First-principles data

| Crystal | Space group | Case | Functional | Remark | Result |
|---|---|---|---|---|---|
| Al2Si2O7 | P2_1/c, no. 14 | (010) slab, 9.3 Å thin film | PBEsol+D3(BJ) | - | calculated electronic band gap 4.10 eV |
| WRuNi2 | I-4m2 | - | PET-OMat-S (machine-learned potential) | without LO-TO splitting | ω_max(Γ) 236 1/cm |
| MgCd3Zn2O6 (magnesium cadmium zinc oxide) | R3, no. 146 | Ca dopant on a Mg site, 1/4 substitution | r2SCAN meta-GGA | - | energy of substitution -0.68 eV |
| intermetallic Ta3Pd7Au2 | I4/mmm, no. 139 | neutral Au-on-Pd antisite defect (next to 2 Au, 6 Pd and 4 Ta), pure-element reservoirs, 24-atom supercell | r2SCAN+rVV10+SOC | doubtful: it includes the strain energy of another functional's geometry | formation energy E_f 0.67 eV |
| L21 TaCo2Al | - | Cd dopant on an Al site, 1/8 substitution | GGA-PBEsol | - | average DOS within approximately ±0.4 eV of the Fermi level 0.543 states/eV per atom; total spin magnetic moment of the cell 14.71 μ_B; maximum spin magnetic moment on a single atom 0.951 μ_B |
| intermetallic InGa2 | Fd-3m, no. 227 | - | r2SCAN+rVV10 | doubtful | average DOS within approximately ±0.4 eV of the Fermi level 0.445 states/eV per atom |
| Ba2MgZn3Si4 | P-4m2 | - | rMS-RPBEl | - | average DOS within approximately ±0.4 eV of the Fermi level 0.246 states/eV per atom |
| TaNbC2 (tantalum niobium carbide) | I4_1/amd, no. 141 | (101) slab, 11.9 Å thin film | optB88-vdW | doubtful: it includes the strain energy of another functional's geometry | surface energy σ 2.53 J m-2 |
| intermetallic Rb2In3 | I4/mmm, no. 139 | - | TM | doubtful: it includes the strain energy of another functional's geometry | E_f -0.12 eV per atom |
| Hf4ZrSTe9 | Cm, no. 8 | isolated sheet, layer count 2 | r2SCAN+D3(BJ) | - | cleavage energy 0.36 J m-2 |
| Ni3PtSi4Ge4 | I4/mmm, no. 139 | - | r2SCAN meta-GGA | - | volume per atom 14.9 Å³/atom |
| La2IrNi4Sb3 (lanthanum iridium nickel antimonide) | P-4m2, no. 115 | neutral Ni-on-Sb antisite defect (4-fold site), supercell of 30 atoms | r2SCAN meta-GGA | - | average DOS within approximately ±0.4 eV of the Fermi level 0.843 states/eV per atom |
| HfPd4Al3 | R-3m | Nb substituting for Hf, 1 in 4 | BEEF-vdW | - | energy of substitution 1.32 eV |
| MgHg2S3 (magnesium mercury sulfide) | Imm2, no. 44 | (010) slab, 18.4 Å thin film | HISS | - | CBM depth below vacuum 4.76 eV |
| ZrTi5Co4Si6 (zirconium titanium cobalt silicide) | Amm2, no. 38 | - | r2SCAN meta-GGA | - | E_f -0.76 eV per atom |
| intermetallic Ni2AuZn | Pmmn, no. 59 | (100) slab, 10.6 Å thin film | GAM | - | average DOS within approximately ±0.2 eV of the Fermi level 0.926 states/eV per atom |